Calculated properties

Calculations on the (100) surface of intermetallic CaZn<sub>3</sub>Al (space group No. 107) (10.4 Å thick film) with PBEsol yield a mean density of states in a window of roughly ±0.2 eV centred on E<sub>F</sub> of 0.508 states/eV per atom. Calculations on the (001) surface of platinum germanide Pt<sub>8</sub>Ge (space group No. 139) (4.0 Å thick film) with SCAN+rVV10 (remark: doubtful) yield a mean density of states in a window of roughly ±0.2 eV centred on E<sub>F</sub> of 1.161 states/eV per atom. Calculations on Be2Hf (space group P6/mmm) with r2SCAN yield a mean density of states in a window of roughly ±0.2 eV centred on E<sub>F</sub> of 0.487 states/eV per atom and an average electron speed at the Fermi level of 5.563 10⁵ m/s. Calculations on the (100) surface of intermetallic LaIr<sub>2</sub>Al<sub>2</sub> (space group No. 129) (12.8 Å thick film) with HSE06 yield a mean density of states in a window of roughly ±0.2 eV centred on E<sub>F</sub> of 0.426 states/eV per atom. With WC, we obtain for a thin (100)-oriented layer of intermetallic MgHfZn (thickness: approx. 8 Å) a mean density of states in a window of roughly ±0.2 eV centred on E<sub>F</sub> of 0.715 states/eV per atom. Calculations on intermetallic MgRhNiIn (space group No. 216) with HSE06 yield a mean density of states in a window of roughly ±0.2 eV centred on E<sub>F</sub> of 0.425 states/eV per atom and an average electron speed at the Fermi level of 5.575 10⁵ m/s. With HSE06, we obtain for the (11-20) surface of magnesium scandium nitride MgSc<sub>2</sub>N (space group No. 194) (6.4 Å thick film) a mean density of states in a window of roughly ±0.2 eV centred on E<sub>F</sub> of 0.713 states/eV per atom. Calculations on the (110) surface of intermetallic TaPt (space group No. 51) (9.5 Å thick film) with r2SCAN yield a mean density of states in a window of roughly ±0.2 eV centred on E<sub>F</sub> of 0.900 states/eV per atom. With r2SCAN, we obtain for a (100) film of TaV5C4 (about 12 Å thick (on the ordered crystal's own axes), with W for the outermost V) a mean density of states in a window of roughly ±0.2 eV centred on E<sub>F</sub> of 0.596 states/eV per atom. With rev-vdW-DF2, we obtain for the (100) surface of intermetallic BaMg<sub>2</sub>AgZn (space group No. 107) (6.8 Å thick film) (remark: doubtful) a mean density of states in a window of roughly ±0.2 eV centred on E<sub>F</sub> of 0.733 states/eV per atom. With MS-PBEl, we obtain for the (110) surface of intermetallic Cu<sub>4</sub>Zn<sub>4</sub>Al (space group No. 139) (11.0 Å thick film) (remark: doubtful) a mean density of states in a window of roughly ±0.2 eV centred on E<sub>F</sub> of 0.265 states/eV per atom. With r2SCAN, we obtain for the (010) surface of intermetallic Ti<sub>2</sub>WCu<sub>4</sub>Al (space group No. 11) (8.3 Å thick film) a mean density of states in a window of roughly ±0.2 eV centred on E<sub>F</sub> of 0.621 states/eV per atom. Calculations on the (010) surface of intermetallic Pd<sub>3</sub>Au<sub>4</sub>Cu (space group No. 12) (10.0 Å thick film) with vdW-DF3-opt1 (remark: doubtful) yield a mean density of states in a window of roughly ±0.2 eV centred on E<sub>F</sub> of 0.477 states/eV per atom. Calculations on the (110) surface of intermetallic Mg<sub>4</sub>Sn<sub>3</sub> (space group No. 71) (7.9 Å thick film) with r2SCAN (remark: doubtful) yield a mean density of states in a window of roughly ±0.2 eV centred on E<sub>F</sub> of 0.459 states/eV per atom. With r2SCAN, we obtain for the (001) surface of intermetallic Ir<sub>2</sub>Rh (space group No. 71) (8.1 Å thick film) a mean density of states in a window of roughly ±0.2 eV centred on E<sub>F</sub> of 1.281 states/eV per atom. Calculations on Zr<sub>3</sub>CP (space group No. 63) with PBEsol yield a mean density of states in a window of roughly ±0.2 eV centred on E<sub>F</sub> of 0.408 states/eV per atom. Calculations on the (11-20) surface of intermetallic Rh<sub>4</sub>Co (space group No. 166) (6.6 Å thick film) with r2SCAN yield a mean density of states in a window of roughly ±0.2 eV centred on E<sub>F</sub> of 1.174 states/eV per atom, a spin polarization near the Fermi level of -7.68 % and a largest single-site spin moment (m<sub>max</sub>) of 2.251 μ_B. Calculations on intermetallic CaZnGa<sub>3</sub> (space group No. 107) with r2SCAN+SOC yield a mean density of states in a window of roughly ±0.2 eV centred on E<sub>F</sub> of 0.197 states/eV per atom. Calculations on a thin (100)-oriented layer of intermetallic Au<sub>2</sub>InSn (~8 Å slab cut parallel to {11-20} of the hexagonal parent structure, with Ag occupying the outermost In sites) with BEEF-vdW yield a mean density of states in a window of roughly ±0.2 eV centred on E<sub>F</sub> of 0.364 states/eV per atom. With BEEF-vdW, we obtain for the (100) surface of intermetallic Ir<sub>8</sub>Cu (space group No. 139) (8.1 Å thick film) a mean density of states in a window of roughly ±0.2 eV centred on E<sub>F</sub> of 1.330 states/eV per atom. With r2SCAN, we obtain for the (100) surface of lanthanum aluminum oxide La<sub>3</sub>AlO (space group No. 63) (5.7 Å thick film) a mean density of states in a window of roughly ±0.2 eV centred on E<sub>F</sub> of 0.913 states/eV per atom. Calculations on the (001) surface of Pd3CuZn (space group Cmcm) (8.1 Å film) with WC yield a mean density of states in a window of roughly ±0.2 eV centred on E<sub>F</sub> of 0.497 states/eV per atom. With r2SCAN+rVV10, we obtain for intermetallic Co<sub>3</sub>PdNi<sub>2</sub> (space group No. 156) a mean density of states in a window of roughly ±0.2 eV centred on E<sub>F</sub> of 0.916 states/eV per atom, a spin polarization near the Fermi level of -67.23 % and a largest single-site spin moment (m<sub>max</sub>) of 2.058 μ_B. Calculations on the (001) surface of intermetallic BaIn (space group No. 63) (11.0 Å thick film) with mTASK yield a mean density of states in a window of roughly ±0.2 eV centred on E<sub>F</sub> of 0.779 states/eV per atom.